Simulation summary

| Formula | Space group | System | Functional | Result |
|---|---|---|---|---|
| TiRh5Ni2 | I4/mmm | - | PET-OMat-S (machine-learned potential) | elastic tensor component C44 153.0 GPa; ν_VRH 0.277; speed of sound (longitudinal, polycrystalline) 5.870 km s⁻¹; polycrystalline transverse sound velocity 3.258 km s⁻¹; θ_D from the mean sound velocity 454.8 K |
| Br4 K1 O1 Os1 | C2/m | -1.6% axial strain in the [001] direction | rev-vdW-DF2 | average volume per atom 25 Å^3/atom |